Simulation summary

Task: estimate the DFT-r2SCAN result for zinc oxide in P6_3mc, No. 186 (wurtzite, (10-10)[0001] shear, all other stress components relaxed).
Answer: shear modulus (at small strain) 39 GPa

Task: estimate the HISS result for an O vacancy defect next to an O vacancy defect in beta-gallium oxide in C2/m, No. 12 (3-fold Ga-coordinated O site (mean distance 1.91 Å) and 4-fold Ga-coordinated O site (mean distance 2.01 Å), total magnetic moment 1 μB for q = +3 and 0 μB for q = +2, metastable configuration for q = +2) (remark: one charge is never the lowest (negative U); the pair isn't bound at some charges; the host also self-traps holes; such values missed their lab check).
Answer: emission width at 0 K (hole capture at charge +2) 0.47 eV

Task: estimate the harmonic transition-state theory on RPBE//rev-vdW-DF2 result for the reaction SiBr2Cl2* → SiBr2Cl* + Cl* on Si-terminated TaSi2(10-12).
Answer: log10 of the backward rate constant in s⁻¹ (300 °C, per site at unit coverages) -1.4 and log10 of the reaction probability per collision from the gas (300 °C) -15.4

Q: What does rev-vdW-DF2 give for adsorbed layer of N atoms on Al-terminated RuAl(100) (surface cell area 1.07 nm²) (remark: not checked against measurements; lies above a mixture of thinner and denser layers in rev-vdW-DF2)?
A: The mean formation energy per adsorbate (3.7 per nm², against N2(g)) is -0.62 eV, the mean formation energy per adsorbate (5.6 per nm², against N2(g)) is -0.66 eV, the mean formation energy per adsorbate (7.4 per nm², against N2(g)) is -0.69 eV and the mean formation energy per adsorbate (9.3 per nm², against N2(g)) is -0.72 eV.